layer of N* adatoms on Si-terminated HfSi(210) (axis convention b < c < a), lateral cell area: 1.07 nm²
functional: optB88-vdW//rev-vdW-DF2
remark: not checked against measurements; the surface itself rearranges; at best metastable in rev-vdW-DF2; lies above a mixture of thinner and denser layers in rev-vdW-DF2
mean reaction energy per adsorbate for forming the adlayer from N2(g), at 12.2 nm⁻²: -1.12 eV
mean reaction energy per adsorbate for forming the adlayer from N2(g), at 13.1 nm⁻²: -1.18 eV

SiF(ads) layer on TiSi2(131) (C54 phase, Si/Ti-term., a < b < c), lateral cell area: 1.11 nm²
functional: rev-vdW-DF2
remark: not checked against measurements; at best metastable in rev-vdW-DF2
ΔE_f per adsorbate at θ = 0.9 nm⁻² (ref. HF(g), SiH4(g), H2(g)): -1.95 eV

adsorbed SiH3 on the Ni/Si-terminated (111) surface of NiSi, lateral cell area: 1.16 nm²
functional: r2SCAN+rVV10//rev-vdW-DF2
remark: not checked against measurements
average formation energy per adsorbate at a coverage of 0.9 nm⁻², relative to gas-phase SiH4 and H2: -0.97 eV
average formation energy per adsorbate at a coverage of 2.6 nm⁻², relative to gas-phase SiH4 and H2: -0.99 eV
average formation energy per adsorbate at a coverage of 3.5 nm⁻², relative to gas-phase SiH4 and H2: -0.94 eV
average formation energy per adsorbate at a coverage of 4.3 nm⁻², relative to gas-phase SiH4 and H2: -0.89 eV
average formation energy per adsorbate at a coverage of 5.2 nm⁻², relative to gas-phase SiH4 and H2: -0.81 eV
average formation energy per adsorbate at a coverage of 6.0 nm⁻², relative to gas-phase SiH4 and H2: -0.71 eV

adlayer of Cp on Si-terminated NiSi2(111), lateral cell area: 1.15 nm²
functional: optB88-vdW//rev-vdW-DF2
remark: not checked against measurements
average formation energy per adsorbate at a coverage of 0.9 nm⁻², relative to gas-phase CH4 and H2: 5.10 eV
average formation energy per adsorbate at a coverage of 1.7 nm⁻², relative to gas-phase CH4 and H2: 5.18 eV
average formation energy per adsorbate at a coverage of 2.6 nm⁻², relative to gas-phase CH4 and H2: 5.31 eV
average formation energy per adsorbate at a coverage of 3.5 nm⁻², relative to gas-phase CH4 and H2: 5.38 eV
average formation energy per adsorbate at a coverage of 4.3 nm⁻², relative to gas-phase CH4 and H2: 5.58 eV
average formation energy per adsorbate at a coverage of 5.2 nm⁻², relative to gas-phase CH4 and H2: 5.65 eV

atomic fluorine adsorbed as a layer on Si-terminated CoSi2(111), lateral cell area: 1.12 nm²
functional: optB88-vdW//rev-vdW-DF2
remark: not checked against measurements; the surface itself rearranges; the thin slab's top layer has slid
mean reaction energy per adsorbate for forming the adlayer from F2(g), at 8.1 nm⁻²: -4.01 eV

atomic F adlayer on Al/Ni-terminated NiAl(110), lateral cell area: 0.94 nm²
functional: r2SCAN+rVV10//rev-vdW-DF2
remark: not checked against measurements; lies above a mixture of thinner and denser layers in rev-vdW-DF2
mean reaction energy per adsorbate for forming the adlayer from F2(g), at 4.3 nm⁻²: -3.93 eV
mean reaction energy per adsorbate for forming the adlayer from F2(g), at 6.4 nm⁻²: -3.87 eV
mean reaction energy per adsorbate for forming the adlayer from F2(g), at 8.5 nm⁻²: -3.88 eV
mean reaction energy per adsorbate for forming the adlayer from F2(g), at 10.7 nm⁻²: -3.96 eV

atomic I adlayer on Si/Ti-terminated Ti5Si3(0001), lateral cell area: 1.44 nm²
functional: optB88-vdW//rev-vdW-DF2
remark: not checked against measurements; its magnetic state may differ from rev-vdW-DF2's; the program warned about an electronic state
mean reaction energy per adsorbate for forming the adlayer from I2(g), at 3.5 nm⁻²: -2.28 eV
mean reaction energy per adsorbate for forming the adlayer from I2(g), at 5.6 nm⁻²: -1.83 eV
mean reaction energy per adsorbate for forming the adlayer from I2(g), at 6.9 nm⁻²: -1.60 eV

atomic F adlayer on Al/Ir-terminated IrAl(110), lateral cell area: 1.02 nm²
functional: optB88-vdW//rev-vdW-DF2
remark: not checked against measurements; the surface itself rearranges
mean reaction energy per adsorbate for forming the adlayer from F2(g), at 3.9 nm⁻²: -3.57 eV
mean reaction energy per adsorbate for forming the adlayer from F2(g), at 5.9 nm⁻²: -3.55 eV
mean reaction energy per adsorbate for forming the adlayer from F2(g), at 7.8 nm⁻²: -3.53 eV
mean reaction energy per adsorbate for forming the adlayer from F2(g), at 9.8 nm⁻²: -3.54 eV

ruthenium (0001) substrate carrying an adsorbed layer of atomic hydrogen, lateral cell area: 1.02 nm²
functional: RPBE//rev-vdW-DF2
mean reaction energy per adsorbate for forming the adlayer from H2(g), at 15.7 nm⁻²: -0.40 eV
mean reaction energy per adsorbate for forming the adlayer from H2(g), at 17.7 nm⁻²: -0.32 eV
mean reaction energy per adsorbate for forming the adlayer from H2(g), at 21.6 nm⁻²: -0.20 eV
mean reaction energy per adsorbate for forming the adlayer from H2(g), at 23.6 nm⁻²: -0.15 eV

adlayer of Me-amd on Ni-terminated δ-Ni2Si(100) (axes b < a < c), 1.05 nm² cell, Me-amd: N,N'-dimethylacetamidinate
functional: r2SCAN+rVV10//rev-vdW-DF2
remark: not checked against measurements
ΔE_f per adsorbate at θ = 1.0 nm⁻² (ref. CH4(g), NH3(g), H2(g)): 3.30 eV
ΔE_f per adsorbate at θ = 1.9 nm⁻² (ref. CH4(g), NH3(g), H2(g)): 3.29 eV
ΔE_f per adsorbate at θ = 2.9 nm⁻² (ref. CH4(g), NH3(g), H2(g)): 3.26 eV
ΔE_f per adsorbate at θ = 3.8 nm⁻² (ref. CH4(g), NH3(g), H2(g)): 3.45 eV

adlayer of tmm on Al-terminated RuAl(100), 1.07 nm² cell, tmm: trimethylenemethane
functional: RPBE//rev-vdW-DF2
remark: not checked against measurements
average formation energy per adsorbate at a coverage of 0.9 nm⁻², relative to gas-phase CH4 and H2: 3.70 eV
average formation energy per adsorbate at a coverage of 1.9 nm⁻², relative to gas-phase CH4 and H2: 3.72 eV
average formation energy per adsorbate at a coverage of 2.8 nm⁻², relative to gas-phase CH4 and H2: 3.81 eV
average formation energy per adsorbate at a coverage of 3.7 nm⁻², relative to gas-phase CH4 and H2: 4.52 eV

atomic chlorine adsorbed as a layer on Al-terminated Al3Ti(110), lateral cell area: 1.4 nm²
functional: rev-vdW-DF2
remark: not checked against measurements; the surface itself rearranges; at best metastable in rev-vdW-DF2; lies above a mixture of thinner and denser layers in rev-vdW-DF2
mean reaction energy per adsorbate for forming the adlayer from Cl2(g), at 7.1 nm⁻²: -2.22 eV